Simulation summary

Formula, Space group, System, Method, RMS displacement of Ni along one axis at 298 K (r2SCAN) [Å]
Ni1 O6 Pr1 Sb1, #149, element: Ni, "r²SCAN, harmonic", 0.059
Ni1 O6 Pr2 Zn1, #14, element: Ni, "r²SCAN, harmonic", 0.054